CH3NC(CH3)(O)NCH3(ads) → CH3NC(CH3)(O)NCH2(ads) + H(ads) on the Co(0001) surface / harmonic transition-state theory on rev-vdW-DF2 (remark: this method missed its lab check on barriers) / decadic logarithm of the forward rate coefficient in s⁻¹ at 200 °C: 8.7 / decadic logarithm of the forward rate coefficient in s⁻¹ at 300 °C: 9.5 / decadic logarithm of the forward rate coefficient in s⁻¹ at 400 °C: 10.1 / log10 of the reverse rate coefficient in s⁻¹ per surface site at 300 °C, for unit coverages of the reacting species: 7.0
Ru (0001), bare, tricarbonyl(1,3-cyclohexadiene)ruthenium adsorbed on a full inhibitor layer of aniline (bound by aniline → C6H6N* + ½ H2; 1.9 per nm²), less one molecule per cell,, supercell area 1.57 nm², p_gas = 10 Pa / transition-state theory on optB88-vdW//r2SCAN+rVV10 (remark: not checked against measurements; with estimated vibrations) / log10 of the equilibrium fractional coverage by the intact molecule at 250 °C, ignoring reactions: 0.0
the reaction Al(CH3CH(CH2)CH3)2(EtCp)* → Al(CH3CH(CH2)CH3)(EtCp)* + CH3CH(CH2)CH3* on Al/Ir-terminated IrAl(110) / rev-vdW-DF2 (remark: this method puts whole depositions too far uphill) / ΔE of reaction with adsorbates at infinite separation: -0.43 eV
CrB-type HfAl, r²SCAN meta-GGA geometry, axes labelled b, c, a from longest to shortest / HSE06 / (ρ₀λ)_a, constant mean free path: 7.13 ×10⁻¹⁶ Ω m² / ρλ along the b axis at constant λ: 22.5 ×10⁻¹⁶ Ω m² / c-axis ρ₀λ figure of merit in the constant-mean-free-path approximation: 20.2 ×10⁻¹⁶ Ω m² / ρ·λ (constant-MFP model, with ρ taken as 3/Tr σ): 12.8 ×10⁻¹⁶ Ω m²